Crystal, Space group, Case, Functional, Remark, Result
trigonal NiSe2, "P-3m1, No. 164", "sheet, number of layers: 1", DFT-LDA, -, energy of cleavage 0.7 J/m²
MgHfZn, -, "(100) film, about 8 Å thick, with In for the outermost Mg", DFT (PBEsol), -, average nearest-neighbour interatomic distance 2.860 angstrom; thickness t measured between outermost atomic centres 7.041 angstrom; distance from a substituted site to the nearest host atom in the film 2.888 angstrom
(010)-oriented monoclinic AgZnInTe3 surface, "Cm, No. 8", thickness t = 6.7 Å, DFT (PBEsol), -, ionization potential 5.1 eV
(10-11)-oriented rhombohedral Pd2Te3 surface, "R-3c, No. 167", thickness t = 8.6 Å, HISS, -, mean density of states in a window of roughly ±0.2 eV centred on E_F 0.373 states/eV per atom
Cu4Zn2Sn2TeS5Se2, P1, close pair, WC, doubtful: it includes the strain energy of another functional's geometry, E(pair) − E(isolated defects) 0.070 eV
La2Zn2In3, P21/m, "neutral In vacancy (6-fold site), 28-atom cell, from the pure elements", r2SCAN+SOC, doubtful: it includes the strain energy of another functional's geometry, formation enthalpy 2.0 eV
(100)-oriented orthorhombic SrSn2Te3 surface, "Immm, No. 71", thickness t = 9.1 Å, HSEsol, -, EA 3.1 eV
MgPd5Te, P4/mmm, "Cl substituting for Te, 1 in 4", DFT (PBEsol), -, mean density of states in a window of roughly ±0.4 eV centred on E_F 0.379 states/eV per atom
tetragonal Ti5B2Se, "I4/mcm, No. 140", -, TASK, -, mean density of states in a window of roughly ±0.4 eV centred on E_F 0.944 states/eV per atom
hexagonal Hf2CBi, "P63/mmc, No. 194", -, r2SCAN meta-GGA, -, formation energy per atom -0.7 eV atom⁻¹
Sn2Pt2SSe7, Cm, -, HSE06 hybrid DFT, -, calculated E_g 1.0 eV
Hf2NbSe2Te4, P3m1, "neutral Se vacancy (site 1 of 2), 36-atom cell, from the pure elements", optB88-vdW, doubtful: it includes the strain energy of another functional's geometry, formation enthalpy 4.2 eV